Relaxed structures from a DFT study of N on S's site in WS2 (P63/mmc); 2H polytype, at the measured lattice

They can include metastable forms, forms that only their symmetry keeps from distorting, and reference structures, such as a clean host or a free molecule. Many lattices were held, and may come from another functional. Learned potentials proposed many of the starting structures, and made any amorphous part.

A supercell with the defect (1 N, 47 S and 24 W atoms, charge -1), relaxed in r2SCAN:
72
Lattice="-9.459 5.4612 0 -9.459 -5.4612 0 3.153 0 12.323" pbc="T T T"
S -3.152 -1.826 1.368
S -7.876 -4.557 1.533
S -12.61 -1.83 1.533
S -9.458 -1.829 1.536
S -6.3 -1.818 1.529
S -14.176 0.905 1.529
S -11.045 0.905 1.528
S -7.887 0.905 1.533
S -4.734 0.894 1.529
S -1.57 0.893 1.53
S -9.462 3.643 1.529
S -6.304 3.633 1.535
W -9.452 -3.654 3.098
W -6.295 -3.643 3.09
W -4.645 -0.966 3.058
W -1.657 -0.967 3.059
W -14.18 -0.918 3.096
W -11.039 -0.918 3.097
W -7.881 -0.913 3.098
W -9.467 1.818 3.09
W -6.309 1.808 3.098
W -3.151 1.806 3.088
W -12.61 1.912 3.056
W -7.88 4.547 3.098
N -3.152 -1.825 4.116
S -6.253 -1.818 4.646
S -14.153 0.946 4.646
S -11.069 0.945 4.646
S -4.709 0.854 4.645
S -1.595 0.853 4.645
S -9.509 3.643 4.646
S -7.873 -4.556 4.658
S -12.61 -1.835 4.657
S -9.459 -1.828 4.665
S -7.889 0.906 4.657
S -6.303 3.633 4.666
S -9.464 -3.634 7.667
S -6.308 -3.633 7.667
S -14.192 -0.902 7.668
S -11.041 -0.903 7.668
S -7.886 -0.904 7.668
S -4.73 -0.906 7.666
S -1.586 -0.906 7.665
S -12.617 1.833 7.666
S -9.466 1.828 7.666
S -6.309 1.826 7.667
S -3.158 1.826 7.668
S -7.888 4.558 7.667
W -7.887 -4.542 9.231
W -12.617 -1.814 9.233
W -9.464 -1.813 9.233
W -6.309 -1.812 9.233
W -3.159 -1.813 9.236
W -14.192 0.919 9.232
W -11.042 0.919 9.231
W -7.888 0.918 9.231
W -4.735 0.916 9.233
W -1.583 0.917 9.231
W -9.466 3.649 9.232
W -6.311 3.648 9.231
S -9.464 -3.634 10.797
S -6.31 -3.633 10.798
S -14.193 -0.903 10.797
S -11.04 -0.902 10.798
S -7.887 -0.902 10.797
S -4.735 -0.903 10.8
S -1.582 -0.901 10.797
S -12.616 1.827 10.8
S -9.464 1.826 10.795
S -6.311 1.828 10.798
S -3.157 1.827 10.798
S -7.885 4.56 10.795

A supercell with the defect (1 N, 47 S and 24 W atoms, charge -1), relaxed in HSE06:
72
Lattice="-9.459 5.4612 0 -9.459 -5.4612 0 3.153 0 12.323" pbc="T T T"
S -3.152 -1.826 1.38
S -7.875 -4.557 1.545
S -12.61 -1.83 1.545
S -9.458 -1.829 1.548
S -6.298 -1.818 1.542
S -14.174 0.906 1.542
S -11.046 0.906 1.541
S -7.888 0.906 1.544
S -4.733 0.892 1.542
S -1.57 0.891 1.542
S -9.464 3.643 1.542
S -6.304 3.632 1.548
W -9.451 -3.655 3.097
W -6.295 -3.644 3.09
W -4.644 -0.967 3.059
W -1.658 -0.968 3.06
W -14.179 -0.919 3.096
W -11.04 -0.919 3.096
W -7.881 -0.912 3.097
W -9.467 1.818 3.09
W -6.31 1.807 3.097
W -3.151 1.806 3.088
W -12.61 1.914 3.058
W -7.88 4.548 3.097
N -3.152 -1.826 4.107
S -7.872 -4.555 4.646
S -12.61 -1.836 4.646
S -6.253 -1.818 4.633
S -14.152 0.944 4.634
S -11.068 0.944 4.634
S -7.89 0.906 4.646
S -4.71 0.854 4.633
S -1.594 0.854 4.633
S -9.508 3.643 4.634
S -9.458 -1.829 4.652
S -6.302 3.633 4.652
S -9.464 -3.634 7.679
S -6.308 -3.632 7.679
S -14.192 -0.902 7.68
S -11.041 -0.903 7.68
S -7.886 -0.904 7.679
S -4.731 -0.905 7.678
S -1.585 -0.905 7.678
S -12.617 1.832 7.678
S -9.466 1.829 7.678
S -6.31 1.827 7.679
S -3.158 1.826 7.679
S -7.888 4.558 7.679
W -7.887 -4.542 9.231
W -12.617 -1.813 9.233
W -9.464 -1.812 9.232
W -6.31 -1.812 9.232
W -3.159 -1.813 9.235
W -14.192 0.919 9.232
W -11.042 0.919 9.231
W -7.888 0.918 9.231
W -4.735 0.917 9.233
W -1.582 0.917 9.231
W -9.466 3.649 9.232
W -6.311 3.649 9.231
S -9.464 -3.634 10.785
S -6.31 -3.633 10.785
S -14.193 -0.903 10.785
S -11.04 -0.902 10.785
S -7.887 -0.902 10.785
S -4.735 -0.902 10.787
S -1.582 -0.901 10.785
S -12.616 1.827 10.787
S -9.464 1.826 10.783
S -6.312 1.828 10.785
S -3.158 1.827 10.786
S -7.886 4.56 10.783

A supercell with the defect (1 N, 47 S and 24 W atoms, charge -1), relaxed in PBEsol:
72
Lattice="-9.459 5.4612 0 -9.459 -5.4612 0 3.153 0 12.323" pbc="T T T"
S -3.151 -1.829 1.364
S -7.875 -4.56 1.531
S -12.609 -1.832 1.531
S -9.457 -1.832 1.533
S -6.299 -1.821 1.527
S -14.174 0.903 1.527
S -11.044 0.902 1.526
S -7.886 0.902 1.531
S -4.733 0.89 1.527
S -1.568 0.889 1.528
S -9.461 3.64 1.527
S -6.303 3.629 1.532
W -9.451 -3.656 3.096
W -6.295 -3.647 3.088
W -4.646 -0.968 3.057
W -1.653 -0.969 3.058
W -14.18 -0.921 3.094
W -11.036 -0.921 3.094
W -7.881 -0.917 3.095
W -9.465 1.815 3.088
W -6.308 1.806 3.096
W -3.15 1.804 3.086
W -12.608 1.907 3.055
W -7.877 4.542 3.096
N -3.151 -1.828 4.109
S -6.255 -1.82 4.643
S -14.152 0.939 4.643
S -11.066 0.939 4.644
S -4.71 0.853 4.643
S -1.591 0.853 4.643
S -9.504 3.641 4.645
S -7.872 -4.559 4.656
S -12.609 -1.837 4.656
S -9.458 -1.831 4.665
S -7.888 0.903 4.656
S -6.301 3.63 4.665
S -9.465 -3.632 7.668
S -6.309 -3.63 7.668
S -14.193 -0.9 7.668
S -11.042 -0.9 7.668
S -7.887 -0.901 7.668
S -4.732 -0.902 7.669
S -1.586 -0.902 7.669
S -12.618 1.834 7.669
S -9.467 1.832 7.667
S -6.311 1.829 7.668
S -3.159 1.828 7.668
S -7.89 4.561 7.668
W -7.888 -4.539 9.233
W -12.619 -1.811 9.235
W -9.465 -1.809 9.234
W -6.311 -1.809 9.235
W -3.16 -1.81 9.239
W -14.193 0.922 9.235
W -11.043 0.922 9.234
W -7.89 0.922 9.232
W -4.736 0.92 9.235
W -1.584 0.92 9.234
W -9.467 3.653 9.235
W -6.313 3.652 9.233
S -9.464 -3.631 10.8
S -6.311 -3.631 10.8
S -14.194 -0.9 10.799
S -11.041 -0.9 10.8
S -7.889 -0.899 10.799
S -4.736 -0.899 10.803
S -1.582 -0.898 10.802
S -12.617 1.83 10.803
S -9.465 1.829 10.799
S -6.313 1.831 10.8
S -3.159 1.83 10.801
S -7.886 4.563 10.799

A supercell with the defect (1 N, 47 S and 24 W atoms, charge -1), relaxed in RPBE:
72
Lattice="-9.459 5.4612 0 -9.459 -5.4612 0 3.153 0 12.323" pbc="T T T"
S -3.151 -1.829 1.359
S -7.876 -4.56 1.516
S -12.61 -1.831 1.516
S -9.458 -1.832 1.518
S -6.3 -1.821 1.513
S -14.176 0.903 1.512
S -11.044 0.903 1.512
S -7.886 0.902 1.516
S -4.733 0.892 1.513
S -1.57 0.891 1.514
S -9.462 3.64 1.513
S -6.303 3.63 1.517
W -9.452 -3.656 3.098
W -6.296 -3.647 3.09
W -4.649 -0.966 3.062
W -1.652 -0.967 3.062
W -14.181 -0.92 3.096
W -11.037 -0.92 3.096
W -7.881 -0.918 3.097
W -9.465 1.815 3.09
W -6.307 1.806 3.097
W -3.15 1.804 3.088
W -12.609 1.905 3.06
W -7.879 4.543 3.097
N -3.152 -1.828 4.138
S -7.873 -4.559 4.674
S -12.61 -1.836 4.673
S -9.459 -1.831 4.682
S -6.256 -1.821 4.663
S -14.154 0.941 4.663
S -11.066 0.94 4.663
S -7.888 0.903 4.674
S -4.71 0.854 4.662
S -1.593 0.854 4.663
S -9.505 3.64 4.664
S -6.302 3.631 4.682
S -6.309 -3.63 7.65
S -4.73 -0.903 7.647
S -1.587 -0.904 7.647
S -12.617 1.836 7.647
S -9.466 1.831 7.648
S -3.159 1.828 7.65
S -7.888 4.56 7.65
S -9.464 -3.632 7.65
S -14.192 -0.9 7.651
S -11.041 -0.901 7.651
S -7.886 -0.902 7.65
S -6.31 1.829 7.65
W -7.887 -4.539 9.231
W -12.618 -1.811 9.233
W -9.465 -1.81 9.232
W -6.31 -1.809 9.232
W -3.159 -1.81 9.234
W -14.192 0.922 9.232
W -11.043 0.922 9.23
W -7.889 0.921 9.231
W -4.735 0.919 9.232
W -1.583 0.919 9.231
W -9.467 3.652 9.231
W -6.311 3.651 9.231
S -9.464 -3.632 10.814
S -6.31 -3.631 10.814
S -14.193 -0.9 10.814
S -11.04 -0.899 10.814
S -7.887 -0.9 10.814
S -4.735 -0.9 10.816
S -1.583 -0.899 10.814
S -12.616 1.83 10.816
S -9.465 1.829 10.812
S -6.312 1.83 10.814
S -3.158 1.829 10.815
S -7.886 4.562 10.812
